Computed values

- tetragonal Li6Ni5O5F6 (I4/mmm): r2SCAN+U density 4.58 g/cm³, energy above competing phases 23 meV/atom
- tetragonal lead bismuth oxyiodide (PbBiO2I) (P4/mmm): r2SCAN+rVV10 density 8.65 g/cm³, cohesive energy 3.81 eV/atom
- orthorhombic erbium monosilicide (ErSi) (Cmcm): GGA-PBE (remark: 4f levels left out) computed band gap 0.00 eV
- tetragonal MnClF2 (I4/mcm): r2SCAN+U+rVV10 density 3.18 g/cm³, energy above competing phases 76 meV/atom, states at Fermi level 0.09 per eV per atom